When the reaction Rh(EtCp)(cod)* + O* → Rh(cyclo[CCH2CH2CHCHCH2CH2CH])(EtCp)* + OH* on Rh(211) (cod: 1,5-cyclooctadiene) is calculated with harmonic transition-state theory on RPBE//rev-vdW-DF2 (remark: an adsorbate's ring lies on the surface, and has nearly left its metal), the log₁₀(k1/s⁻¹), forward step, per site with θ = 1 for each adsorbed reactant, T = 200 °C is 3.6, the log₁₀(k1/s⁻¹), forward step, per site with θ = 1 for each adsorbed reactant, T = 300 °C is 5.3, the log₁₀(k1/s⁻¹), forward step, per site with θ = 1 for each adsorbed reactant, T = 400 °C is 6.5 and the log10 of the reverse rate constant in s⁻¹ at 300 °C, per site at unit coverages is -7.1.
We ran harmonic transition-state theory on RPBE//rev-vdW-DF2 on the dissociation step *Zn(C2H5)2 → *Zn(C2H5) + *C2H5 on Zn/Ru(0001) with 15.7 Zn atoms per nm² already on the surface (1.02 nm² cell) (remark: may be too fast, as any rise to the separated fragments isn't counted; the reactant is unbound in this method, so this means little) and found that its log10 of the forward rate coefficient in s⁻¹ at 200 °C is 8.8, its log10 of the forward rate coefficient in s⁻¹ at 300 °C is 9.4 and its log10 of the forward rate coefficient in s⁻¹ at 400 °C is 9.7.
When the reaction Ir(hfac)(CO)2* → Ir(CO)2* + hfac* on Ir(211) precovered with 5.5 H per nm² (1.82 nm² cell, hfac: hexafluoroacetylacetonate) is calculated with harmonic transition-state theory on RPBE//rev-vdW-DF2 (remark: may be too fast, as any rise to the separated fragments isn't counted), the log10 of the forward rate coefficient in s⁻¹ at 200 °C is 12.2, the log10 of the forward rate coefficient in s⁻¹ at 300 °C is 12.4, the log10 of the forward rate coefficient in s⁻¹ at 400 °C is 12.5 and the base-10 logarithm of the reaction probability per incident gas molecule at 300 °C, if not blocked by the layer is -4.5.
When the reaction HfCp(NH)Cl* → Hf(NH)Cl* + (Cp)* on Hf/N-terminated HfN(100) is calculated with harmonic transition-state theory on r2SCAN+rVV10//rev-vdW-DF2 (remark: the same calculation in rev-vdW-DF2 missed its lab check on barriers; the barrier may be too low, as DFT didn't follow the whole path; a much lower path may exist; DFT didn't follow the whole path), the log10 of the forward rate coefficient in s⁻¹ at 200 °C is -1.9, the log10 of the forward rate coefficient in s⁻¹ at 300 °C is 0.8, the log10 of the forward rate coefficient in s⁻¹ at 400 °C is 2.6 and the log10 of the reverse rate constant in s⁻¹ at 300 °C, per site at unit coverages is 2.8.
When the reaction Cu(CF2C(O)CHC(CF3)O)(hfac)* → Cu(CF2C(O)CHC(CF3)O)* + hfac* on Al/Cu-terminated η2-CuAl(001) (axes b < c < a) (hfac: hexafluoroacetylacetonate) is calculated with harmonic transition-state theory on rev-vdW-DF2 (remark: this method missed its lab check on barriers; only an estimate, as no saddle converged; further bonds break past the saddle), the log10 of the forward rate coefficient in s⁻¹ at 200 °C is 9.0, the log10 of the forward rate coefficient in s⁻¹ at 300 °C is 9.7, the log10 of the forward rate coefficient in s⁻¹ at 400 °C is 10.2 and the log10 of the reverse rate constant in s⁻¹ at 300 °C, per site at unit coverages is 4.0.
We ran harmonic transition-state theory on r2SCAN+rVV10//rev-vdW-DF2 on splitting of CHCN* into CH* + CN* on the mixed aluminum/ruthenium-terminated RuAl(110) surface (remark: the same calculation in rev-vdW-DF2 missed its lab check on barriers; the slab's lower magnetic state isn't used) and found that its log10 of the forward rate coefficient in s⁻¹ at 200 °C is 8.7, its log10 of the forward rate coefficient in s⁻¹ at 300 °C is 9.5, its log10 of the forward rate coefficient in s⁻¹ at 400 °C is 10.1 and its log10 of the reverse rate constant in s⁻¹ at 300 °C, per site at unit coverages is 0.0.
We ran harmonic transition-state theory on rev-vdW-DF2 on Al(CH2CHCH2)I2(ads) → AlI2(ads) + CH2CHCH2(ads) on Ni2Al3(10-11) with Al termination (remark: this method missed its lab check on barriers; the barrier may be too low, as DFT didn't follow the whole path) and found that its log10 of the forward rate coefficient in s⁻¹ at 200 °C is 4.7, its log10 of the forward rate coefficient in s⁻¹ at 300 °C is 6.1, its log10 of the forward rate coefficient in s⁻¹ at 400 °C is 7.1, its log10 of the reverse rate constant in s⁻¹ at 300 °C, per site at unit coverages is 5.5 and its log10 of the reaction probability per gas-surface collision at 300 °C is 0.0.
When CHCHCHCHCH(ads) → CHCHCCHCH(ads) + H(ads) on CoSi2(110) with mixed Co/Si termination is calculated with harmonic transition-state theory on optB88-vdW//rev-vdW-DF2 (remark: the same calculation in rev-vdW-DF2 missed its lab check on barriers), the log10 of the forward rate coefficient in s⁻¹ at 200 °C is 7.8, the log10 of the forward rate coefficient in s⁻¹ at 300 °C is 8.7, the log10 of the forward rate coefficient in s⁻¹ at 400 °C is 9.3 and the log10 of the reverse rate constant in s⁻¹ at 300 °C, per site at unit coverages is 2.5.
We ran harmonic transition-state theory on rev-vdW-DF2 on the reaction Si3H8* → SiH3SiH2* + SiH3* on Ni/Si-terminated NiSi(111) precovered with 0.6 iPr-dad per nm² (1.54 nm² cell, iPr-dad: 1,4-diisopropyl-1,4-diazabutadiene) (remark: this method missed its lab check on clean surfaces' barriers; an adsorbed state may be short-lived; a lower path, on which other bonds change too, may exist) and found that its log10 of the forward rate coefficient in s⁻¹ at 200 °C is 6.4, its log10 of the forward rate coefficient in s⁻¹ at 300 °C is 7.1 and its log10 of the forward rate coefficient in s⁻¹ at 400 °C is 7.6.
When SiH2Cl2* → SiH2Cl* + Cl* on the Si-terminated NbSi2(10-12) surface with 3.9 N(CH3)2/nm² preadsorbed (1.53 nm² cell) is calculated with harmonic transition-state theory on r2SCAN+rVV10//rev-vdW-DF2 (remark: the same calculation in rev-vdW-DF2 missed its lab check on clean surfaces' barriers; an adsorbed state may be short-lived; it may split as it lands; the barrier may be far too high, as the path may not begin at the reactant's lowest pose; the layer rearranges into a higher form than its reference, and a lower one may exist; getting through the layer probably has a higher barrier; the saddle is mainly another motion than the bond's breaking; further bonds break past the saddle), the log10 of the forward rate coefficient in s⁻¹ at 200 °C is 8.6, the log10 of the forward rate coefficient in s⁻¹ at 300 °C is 9.1 and the log10 of the forward rate coefficient in s⁻¹ at 400 °C is 9.5.
We ran harmonic transition-state theory on r2SCAN+rVV10//rev-vdW-DF2 on the HCl* → Cl* + H* step on Al-terminated Al3Ta(110) carrying a preadsorbed chlorine density of 8.6 per nm² (1.4 nm² cell) (remark: the same calculation in rev-vdW-DF2 missed its lab check on clean surfaces' barriers; the surface itself rearranges; the layer has a lower arrangement that the search missed; may include a further rebuilding of the surface) and found that its log10 of the forward rate coefficient in s⁻¹ at 200 °C is 4.6, its log10 of the forward rate coefficient in s⁻¹ at 300 °C is 5.9 and its log10 of the forward rate coefficient in s⁻¹ at 400 °C is 6.7.
When the reaction Mo(PF3)6* → Mo(PF3)5* + PF3* on Si-terminated tetragonal MoSi2(112) precovered with 3.6 CH3 per nm² (1.65 nm² cell) is calculated with harmonic transition-state theory on optB88-vdW//rev-vdW-DF2 (remark: the same calculation in rev-vdW-DF2 missed its lab check on clean surfaces' barriers; the barrier may be too high, as the path starts above the reactants' lowest state; only an estimate, as no saddle converged; may be too fast, as any rise to the separated fragments isn't counted), the log10 of the forward rate coefficient in s⁻¹ at 200 °C is -4.5, the log10 of the forward rate coefficient in s⁻¹ at 300 °C is -1.3, the log10 of the forward rate coefficient in s⁻¹ at 400 °C is 0.9 and the base-10 logarithm of the reaction probability per incident gas molecule at 300 °C, if not blocked by the layer is -12.1.
When the CO2* → CO* + O* step on Mo3Si(110) with Si termination and 17.0 O per nm² preadsorbed (1.35 nm² cell) is calculated with harmonic transition-state theory on optB88-vdW//rev-vdW-DF2 (remark: the same calculation in rev-vdW-DF2 missed its lab check on clean surfaces' barriers; the surface itself rearranges; the layer rearranges into a lower form than its reference; an adsorbed state may be short-lived; the layer has a lower arrangement that the search missed; counts from the reactant's rearranged layer; the top may be too high, as its layer is in a higher form than the reactant's; the search may have missed a lower arrangement of the layer; may include a further rebuilding of the surface), the log10 of the forward rate coefficient in s⁻¹ at 200 °C is -4.3, the log10 of the forward rate coefficient in s⁻¹ at 300 °C is -1.3 and the log10 of the forward rate coefficient in s⁻¹ at 400 °C is 0.7.
When the AlI3* → AlI2* + I* step on Al/Ni-terminated NiAl(110) carrying 1.2 preadsorbed N,N'-diisopropylacetamidinate (iPr-amd) ligands per nm² (1.64 nm² cell, iPr-amd: N,N'-diisopropylacetamidinate) is calculated with harmonic transition-state theory on r2SCAN+rVV10//rev-vdW-DF2 (remark: the same calculation in rev-vdW-DF2 missed its lab check on clean surfaces' barriers; a bond is so stretched that an adsorbate may be little more than its pieces; an adsorbed state may be short-lived; it may split as it lands; no saddle was found on the path; may be too fast, as any rise to the separated fragments isn't counted), the log10 of the forward rate coefficient in s⁻¹ at 200 °C is 12.3, the log10 of the forward rate coefficient in s⁻¹ at 300 °C is 12.6 and the log10 of the forward rate coefficient in s⁻¹ at 400 °C is 12.7.
We ran harmonic transition-state theory on rev-vdW-DF2 on SiH2Cl* dissociation to SiHCl* and H* on C54-phase TiSi2(131) with mixed Si/Ti termination (indexed with a < b < c) (remark: this method missed its lab check on barriers) and found that its log10 of the forward rate coefficient in s⁻¹ at 200 °C is 10.2, its log10 of the forward rate coefficient in s⁻¹ at 300 °C is 10.8, its log10 of the forward rate coefficient in s⁻¹ at 400 °C is 11.2 and its log10 of the reverse rate constant in s⁻¹ at 300 °C, per site at unit coverages is 8.0.
When the reaction ZrCp2* + H* → Zr(Cp)* + CpH* on Al-terminated D023-ZrAl3(110) is calculated with harmonic transition-state theory on optB88-vdW//rev-vdW-DF2 (remark: the same calculation in rev-vdW-DF2 missed its lab check on barriers; the path may rise further; only an estimate, as no saddle converged), the log₁₀(k1/s⁻¹), forward step, per site with θ = 1 for each adsorbed reactant, T = 200 °C is -0.8, the log₁₀(k1/s⁻¹), forward step, per site with θ = 1 for each adsorbed reactant, T = 300 °C is 1.5, the log₁₀(k1/s⁻¹), forward step, per site with θ = 1 for each adsorbed reactant, T = 400 °C is 3.2 and the log10 of the reverse rate constant in s⁻¹ at 300 °C, per site at unit coverages is 0.3.
When the fragmentation of surface-bound Al(CH3)3 into Al(CH3)2 and CH3 adsorbates on Al-terminated Al3Ti(110) after preadsorption of 8.6 × 10¹⁴ Br atoms/cm² (1.4 nm² cell) is calculated with harmonic transition-state theory on r2SCAN+rVV10//rev-vdW-DF2 (remark: the same calculation in rev-vdW-DF2 missed its lab check on clean surfaces' barriers; the surface itself rearranges; the layer rearranges into a lower form than its reference; an adsorbed state may be short-lived; it may split as it lands; the layer has a lower arrangement that the search missed; counts from the reactant's rearranged layer; the top may be too high, as its layer is in a higher form than the reactant's; may include a further rebuilding of the surface), the log10 of the forward rate coefficient in s⁻¹ at 200 °C is 1.9, the log10 of the forward rate coefficient in s⁻¹ at 300 °C is 3.4 and the log10 of the forward rate coefficient in s⁻¹ at 400 °C is 4.4.
When the reaction HCl* → Cl* + H* on Si-terminated NiSi2(111) precovered with 9.5 Cl per nm² (1.15 nm² cell) is calculated with harmonic transition-state theory on optB88-vdW//rev-vdW-DF2 (remark: the same calculation in rev-vdW-DF2 missed its lab check on clean surfaces' barriers; the surface itself rearranges; the layer rearranges into a higher form than its reference, and a lower one may exist), the log10 of the forward rate coefficient in s⁻¹ at 200 °C is -1.5, the log10 of the forward rate coefficient in s⁻¹ at 300 °C is 0.8, the log10 of the forward rate coefficient in s⁻¹ at 400 °C is 2.4, the log10 of the reverse rate constant in s⁻¹ at 300 °C, per site at unit coverages is 1.7 and the base-10 logarithm of the reaction probability per incident gas molecule at 300 °C, if not blocked by the layer is -11.3.
When the reaction AlH3Cl* → AlH2Cl* + H* on Mo(110) is calculated with harmonic transition-state theory on r2SCAN+rVV10//rev-vdW-DF2 (remark: the same calculation in rev-vdW-DF2 missed its lab check on barriers; a bond is so stretched that an adsorbate may be little more than its pieces; the path may not begin at the reactant's pose; no saddle was found on the path), the log10 of the forward rate coefficient in s⁻¹ at 200 °C is 11.8, the log10 of the forward rate coefficient in s⁻¹ at 300 °C is 12.0 and the log10 of the forward rate coefficient in s⁻¹ at 400 °C is 12.1.
When the reaction BH3* → BH2* + H* on Pt(111) is calculated with harmonic transition-state theory on rev-vdW-DF2 (remark: this method missed its lab check on barriers; the saddle is mainly another motion than the bond's breaking; further bonds break past the saddle), the log10 of the forward rate coefficient in s⁻¹ at 200 °C is 12.9, the log10 of the forward rate coefficient in s⁻¹ at 300 °C is 13.0, the log10 of the forward rate coefficient in s⁻¹ at 400 °C is 13.0, the log10 of the reverse rate constant in s⁻¹ at 300 °C, per site at unit coverages is 10.8 and the log10 of the reaction probability per gas-surface collision at 300 °C is 0.0.